Computed values

compound; case; functional; remark; result
Ru(CH3)Cp(CO)2 adsorbed on Ru(0001) precovered with 6.3 CH3 per nm²; 1.59 nm² cell; optB88-vdW//rev-vdW-DF2; "the same calculation in rev-vdW-DF2 missed its lab check on clean surfaces; the layer rearranges into a higher form than its reference, and a lower one may exist; the search may have missed a lower arrangement of the layer"; surface binding energy of the adsorbate, Eb (negative if bound) -1.38 eV
CF adsorbate on a bare m-ZrO2(-111) slab; coverage 0.75 per nm², intact; rev-vdW-DF2//r2SCAN+rVV10; "not checked against measurements; at best metastable, as a reacted form is lower in r2SCAN+rVV10; a bond of the surface opens"; adsorption energy, negative when adsorption is favourable -2.51 eV
HMe-amd adsorbed on Ni/Si-terminated NiSi(010) (axes b < a < c); HMe-amd: N,N'-dimethylacetamidine; r2SCAN+rVV10//rev-vdW-DF2; the same calculation in rev-vdW-DF2 missed its lab check; "surface binding energy of the adsorbate, Eb (negative if bound) -2.72 eV; energy of formation from CH4(g), NH3(g) and H2(g) 2.43 eV"
O2 adsorbed on the Al/Ru-terminated RuAl(110) surface; -; RPBE//rev-vdW-DF2; "the same calculation in rev-vdW-DF2 missed its lab check; some starts fell apart, so it may be short-lived"; "surface binding energy of the adsorbate, Eb (negative if bound) -1.57 eV; ΔE_form (ref. H2O(g) and H2(g)) 3.15 eV"
MeOH adsorbed on GaN(0001), with H on three in four of the top Ga atoms; coverage 0.95 per nm², intact; RPBE-D3//r2SCAN+rVV10; "not checked against measurements; the slab has an unscreened polarization field"; adsorption energy, negative when adsorption is favourable -1.20 eV
SiH3CH3 adsorbed on Si-terminated PtSi(011) (axes b < a < c) precovered with 6.3 Cl per nm²; 1.58 nm² cell; rev-vdW-DF2; "this method missed its lab check on clean surfaces; the surface itself rearranges"; "surface binding energy of the adsorbate, Eb (negative if bound) -0.22 eV; ΔE_ads relative to the clean surface (positive = weaker adsorption) 0.09 eV"
AlMe2(OiPr) adsorbed on bare monoclinic HfO2(001); coverage 0.95 per nm², intact; RPBE-D3//r2SCAN+rVV10; "not checked against measurements; counts from the monomer, though the vapour can be largely dimers; the surface is metastable, as it has a lower form; at best metastable, as a reacted form is lower in r2SCAN+rVV10; a bond of the surface opens"; adsorption energy, negative when adsorption is favourable -3.40 eV
Al(CH3)3 on Al/Sc-terminated Al3Sc(111) with 5.2 preadsorbed I atoms/nm²; 1.16 nm² cell; rev-vdW-DF2; this method missed its lab check on clean surfaces; surface binding energy of the adsorbate, Eb (negative if bound) -0.57 eV
Al(C2H5)3* on Al/Rh-terminated RhAl(110) precovered with 4.0 C2H5/nm²; 1.01 nm² cell; rev-vdW-DF2; "this method missed its lab check on clean surfaces; it may split as it lands"; "surface binding energy of the adsorbate, Eb (negative if bound) -1.13 eV; ΔE_ads relative to the clean surface (positive = weaker adsorption) 0.61 eV"
AlH2(CH2CHCH2) on Al-terminated NiAl(100); -; RPBE//rev-vdW-DF2; "the same calculation in rev-vdW-DF2 missed its lab check; some starts fell apart, so it may be short-lived"; "surface binding energy of the adsorbate, Eb (negative if bound) -2.31 eV; ΔEf (vs. Al(s), CH4(g), H2(g)) 2.04 eV"
SiMe4 adsorbed on chlorinated rutile TiO2(110), with 2.6 terminal Cl and 2.6 bridging Cl per nm²; coverage 0.87 per nm², intact; RPBE-D3//r2SCAN+rVV10; "not checked against measurements; depends on the slab's thickness; at best metastable, as a reacted form is lower in r2SCAN+rVV10"; adsorption energy, negative when adsorption is favourable -0.67 eV
BH3 adsorbed on the Mo(110) surface with 2.3 preadsorbed acetylacetonate ligands per nm²; 1.75 nm² cell, acac: acetylacetonate; rev-vdW-DF2; "this method missed its lab check on clean surfaces; the layer has a lower arrangement that the search missed"; surface binding energy of the adsorbate, Eb (negative if bound) -2.94 eV
SiCl4 on Ru/Si-terminated CsCl-type RuSi(110) precovered with 12.3 O atoms per square nanometre; 0.97 nm² cell; RPBE//rev-vdW-DF2; "the same calculation in rev-vdW-DF2 missed its lab check on clean surfaces; the surface itself rearranges; the layer rearranges into a lower form than its reference; an adsorbed state may be short-lived; the layer has a lower arrangement that the search missed; the search may have missed a lower arrangement of the layer; may include a further rebuilding of the surface"; "surface binding energy of the adsorbate, Eb (negative if bound) 0.30 eV; ΔE_ads relative to the clean surface (positive = weaker adsorption) -0.10 eV"
Hf(NMe2)4 adsorbed on bare WC(0001), ending in W; coverage 1.14 per nm², intact; rev-vdW-DF2; "the same calculation in r2SCAN+rVV10 missed its lab check; at best metastable, as a reacted form is lower in r2SCAN+rVV10"; adsorption energy, negative when adsorption is favourable -3.63 eV
adsorbed RhCl(CO)2 on Rh(211) with preadsorbed CH3 at 7.5 per nm²; 1.07 nm² cell; optB88-vdW//rev-vdW-DF2; "the same calculation in rev-vdW-DF2 missed its lab check on clean surfaces; the layer rearranges into a higher form than its reference, and a lower one may exist"; surface binding energy of the adsorbate, Eb (negative if bound) -1.69 eV
CoCp(CO)2 adsorbed on bare hexagonal La2O3(0001); coverage 0.83 per nm², intact; ωB97M-V//r2SCAN+rVV10; not checked against measurements; adsorption energy, negative when adsorption is favourable -0.99 eV
SiH2Cl2* on Co/Si-terminated CoSi(100) precovered with 4.3 PF3/nm²; 1.17 nm² cell; optB88-vdW//rev-vdW-DF2; the same calculation in rev-vdW-DF2 missed its lab check on clean surfaces; surface binding energy of the adsorbate, Eb (negative if bound) -0.90 eV
CF4 on unpassivated, bare Al(111); coverage 0.91 per nm², intact; vdW-DF2; the same calculation in r2SCAN+rVV10 missed its lab check; adsorption energy, negative when adsorption is favourable -0.16 eV
N2H4(ads) on Ir(211) (1.6 CH3C5H4/nm² preadsorbed); 1.82 nm² cell; optB88-vdW//rev-vdW-DF2; the same calculation in rev-vdW-DF2 missed its lab check on clean surfaces; surface binding energy of the adsorbate, Eb (negative if bound) -1.59 eV
SiH3N(CH3)2 adsorbed on Si-terminated C54-TiSi2(111) precovered with 3.9 (Cp) per nm²; 1.82 nm² cell; rev-vdW-DF2; "this method missed its lab check on clean surfaces; it may split as it lands; the layer has a lower arrangement that the search missed"; surface binding energy of the adsorbate, Eb (negative if bound) -0.41 eV
Hf(CH3)2Cp2 adsorbed on Si-terminated HfSi(210) (axes b < c < a); -; optB88-vdW//rev-vdW-DF2; the same calculation in rev-vdW-DF2 missed its lab check; "surface binding energy of the adsorbate, Eb (negative if bound) -1.37 eV; ΔEf (vs. Hf(s), CH4(g), H2(g)) 9.40 eV"
Si3H8 adsorbed on Si-terminated CoSi2(111) precovered with 0.7 iPr-dad per nm²; 1.49 nm² cell, iPr-dad: 1,4-diisopropyl-1,4-diazabutadiene; optB88-vdW//rev-vdW-DF2; the same calculation in rev-vdW-DF2 missed its lab check on clean surfaces; surface binding energy of the adsorbate, Eb (negative if bound) -0.83 eV
Mo(CO)6 adsorbed on θ-TaN(0001), with a full layer of NH in the places of the next N; coverage 1.12 per nm², intact; r2SCAN+rVV10; "not checked against measurements; an idealized termination"; adsorption energy, negative when adsorption is favourable -0.46 eV
Al(C2H5)2(dmap) adsorbed on Al-terminated Ni2Al3(10-11); dmap: 1-dimethylamino-2-propoxide; r2SCAN+rVV10//rev-vdW-DF2; the same calculation in rev-vdW-DF2 missed its lab check; "surface binding energy of the adsorbate, Eb (negative if bound) -2.06 eV; formation energy E_f with respect to solid aluminum and gaseous CH4, H2O, NH3 and H2 4.52 eV"
adsorbed Si2Cl6 on Si(111):Cl with every surface Si site bearing one Cl; coverage 0.87 per nm², intact; ωB97M-V//r2SCAN+rVV10; not checked against measurements; adsorption energy, negative when adsorption is favourable -0.41 eV
SiHCl3 adsorbate on Si-terminated TaSi2(10-12) bearing 7.9 Br atoms nm⁻²; 1.53 nm² cell; r2SCAN+rVV10//rev-vdW-DF2; "the same calculation in rev-vdW-DF2 missed its lab check on clean surfaces; the surface itself rearranges; the layer has a lower arrangement that the search missed; may include a further rebuilding of the surface"; surface binding energy of the adsorbate, Eb (negative if bound) -0.37 eV
CH3CH2CH3 adsorbed on the Si/Ti-terminated Ti5Si3(0001) surface; -; rev-vdW-DF2; "this method missed its lab check; the program warned about an electronic state"; "surface binding energy of the adsorbate, Eb (negative if bound) -0.48 eV; ΔE_form (ref. CH4(g) and H2(g)) 0.85 eV"
CoCp2 adsorbed on bare wurtzite ZnO(10-10); coverage 0.75 per nm², intact; RPBE-D3//r2SCAN+rVV10; "not checked against measurements; the gap nearly closes, so it's sensitive to the cell and method"; adsorption energy, negative when adsorption is favourable -1.12 eV